Mg2GeO4 in Fd-3m, H substituting for O, 1 in 32 by GGA-PBEsol → net spin magnetic moment per cell 1 Bohr magnetons, maximum local spin moment 0.155 Bohr magnetons
monoclinic ZrO2 in P21/c, W substituting for Zr, 1 in 8 by GGA-PBEsol → net spin magnetic moment per cell 2 Bohr magnetons
Zn3Cd2MgTe6 in Pm, Ga at the Zn position (Ga_Zn) (site 3 of 3), 1 in 12 by r2SCAN+D4 (remark: doubtful) → net spin magnetic moment per cell 0.500 Bohr magnetons, maximum local spin moment 0.123 Bohr magnetons
cotunnite-type MnF2 in Pnma, neutral Li interstitial, 24-atom cell by GGA-PBEsol (remark: not the ground state; doubtful: the moment doesn't fit the electron count, so bands are partly filled on this k-mesh) → net spin magnetic moment per cell 39.41 Bohr magnetons, maximum local spin moment 4.390 Bohr magnetons
ordered HfS1.5Se0.5, neutral vacancy on the Hf sublattice (V_Hf) (next to 3 S and 3 Se) in a sheet, 36-atom cell by r²SCAN (remark: doubtful: the moment doesn't fit the electron count, so bands are partly filled on this k-mesh) → net spin magnetic moment per cell 1.499 Bohr magnetons, maximum local spin moment 0.606 Bohr magnetons
Mg3Pb4S3Se4 in Cm, Sb substituting for Se (site 4 of 4), 1 in 12 by r²SCAN (remark: doubtful: the moment doesn't fit the electron count, so bands are partly filled on this k-mesh) → net spin magnetic moment per cell 0.556 Bohr magnetons, maximum local spin moment 0.132 Bohr magnetons
Pt2CuCa7O12 in C2, Ir at the Pt position (Ir_Pt), 1 in 4 by r2SCAN+D3(BJ)-ATM → net spin magnetic moment per cell 3 Bohr magnetons, maximum local spin moment 0.624 Bohr magnetons
Al2Mg2Se5 in P-3m1, Sn at the Al position (Sn_Al), 1 in 8 by MS1 (remark: doubtful: the moment doesn't fit the electron count, so bands are partly filled on this k-mesh) → net spin magnetic moment per cell 0.556 Bohr magnetons, maximum local spin moment 0.133 Bohr magnetons
CaIrO3-type MgGeO3, Nb at the Ge position (Nb_Ge), 1 in 6 by TASK → net spin magnetic moment per cell 1 Bohr magnetons, maximum local spin moment 0.765 Bohr magnetons
LuO2 in C2/m, Ca at the Lu position (Ca_Lu), 1 in 8 by r2SCAN+rVV10 → net spin magnetic moment per cell 1 Bohr magnetons, maximum local spin moment 0.103 Bohr magnetons
WBaO4 in C2/c, As at the W position (As_W), 1 in 4 by r2SCAN+rVV10 → net spin magnetic moment per cell 1 Bohr magnetons, maximum local spin moment 0.207 Bohr magnetons
Ga3Al3N4P2 in P-4m2, neutral Al-on-P antisite, 48-atom cell by r²SCAN (remark: doubtful: the moment doesn't fit the electron count, so bands are partly filled on this k-mesh) → net spin magnetic moment per cell 0.667 Bohr magnetons, maximum local spin moment 0.118 Bohr magnetons
NiCl2 in P63mc, Sb at the Ni position (Sb_Ni), 1 in 18 by r²SCAN → net spin magnetic moment per cell 33 Bohr magnetons, maximum local spin moment 1.593 Bohr magnetons
MgCuP in F-43m, neutral Cu-on-Mg antisite, 24-atom cell by HSE (remark: doubtful) → net spin magnetic moment per cell 0.250 Bohr magnetons, maximum local spin moment 0.022 Bohr magnetons
Al2Ga6NP7 in Cm, neutral Al self-interstitial (Al_i), 48-atom cell by GGA-PBEsol (remark: doubtful) → net spin magnetic moment per cell 0.433 Bohr magnetons, maximum local spin moment 0.031 Bohr magnetons
NbS2F2 in P-1, neutral Nb vacancy, 30-atom cell by r2SCAN+D3(BJ) → net spin magnetic moment per cell 1 Bohr magnetons, maximum local spin moment 0.297 Bohr magnetons
Sn5Ge4Si3 in P3m1, Bi at the Si position (Bi_Si) (next to 3 Ge and 1 Sn), 1 in 9 by r2SCAN+rVV10 (remark: doubtful: the moment doesn't fit the electron count, so bands are partly filled on this k-mesh) → net spin magnetic moment per cell 0.556 Bohr magnetons, maximum local spin moment 0.059 Bohr magnetons
InK2CsCl6 in R3, Se at the Cl position (Se_Cl) (site 1 of 2), 1 in 18 by r²SCAN → net spin magnetic moment per cell 1 Bohr magnetons, maximum local spin moment 0.655 Bohr magnetons
VS2N3Cl2 in P-1, neutral vacancy on the N sublattice (v_N) (next to 2 S), 32-atom cell by SCAN+rVV10 → net spin magnetic moment per cell 0.999 Bohr magnetons, maximum local spin moment 0.930 Bohr magnetons
Ba2Ca2PBiO in I4mm, neutral vacancy on the Ba sublattice (V_Ba) (14-fold site), 35-atom cell by DD-r2SCANH (remark: doubtful) → net spin magnetic moment per cell 2 Bohr magnetons
beta-TiAl2O5, Ni at the Al position (Ni_Al), 8.33% Ni by MS1 → net spin magnetic moment per cell 1 Bohr magnetons
NbSeI3 in C2/c, As at the Se position (As_Se), 1 in 8 by r2SCAN+D3(BJ)-ATM → net spin magnetic moment per cell 1 Bohr magnetons, maximum local spin moment 0.360 Bohr magnetons
HgCuF5 in C2/m, Ag at the Hg position (Ag_Hg), 1 in 4 by r²SCAN → net spin magnetic moment per cell 1 Bohr magnetons, maximum local spin moment 1.130 Bohr magnetons
Zn7S5SeTe in R3m, neutral vacancy on the Zn sublattice (V_Zn) (site 6 of 7), 42-atom cell by GGA-PBEsol (remark: doubtful) → net spin magnetic moment per cell 0.275 Bohr magnetons, maximum local spin moment 0.045 Bohr magnetons